We ran r2SCAN+rVV10 on NH4CN7 (P21, monoclinic) and found that its energy separation ΔE to the next valence band is 0.00 eV.
We ran r2SCAN+rVV10 on C10H18N2S2 (C2/c) and found that its energy separation ΔE to the next valence band is 0.00 eV.